Calculated properties

Calculations on a surface Ru atom (bonded to 9 Ru, and to Si of the adsorbate; level with the adsorbate-free surface's top heavy atom; one of 2 alike) beside reacted SiH2 (split into SiH (on Ru) and H (on Ru)) on adsorbate-free Ru(0001) (at a coverage of 0.99/nm²) with r²SCAN ΔSCF on r²SCAN+rVV10 geometries (remark: its lab check passed, but had no case like this; other products may be lower) yield a Ru 3d5/2 core-level binding energy relative to EF (calibrated against one experimental peak) of 279.60 eV, a Ru 3d5/2 BE shift from the substrate signal of -0.40 eV, an initial-state contribution to the Ru 3d5/2 core-level shift relative to the substrate peak of -0.38 eV and a final-state relaxation term in BE(Ru 3d5/2) − BE(substrate Ru 3d5/2) of -0.02 eV.
Calculations on a surface Ru atom (bonded to 6 Al and 4 Ru, and to C and Al of the adsorbate; 0.2 Å above the adsorbate-free surface's top heavy atom; one of 2 alike) beside intact adsorbed AlMe3 on clean (110)-oriented RuAl surface (at a coverage of 1.00/nm²) with r²SCAN ΔSCF on r²SCAN+rVV10 geometries (remark: its lab check passed, but had no case like this; its calibration, in a metal, may not carry over) yield a Ru 3d5/2 core-level binding energy relative to EF (calibrated against one experimental peak) of 278.91 eV.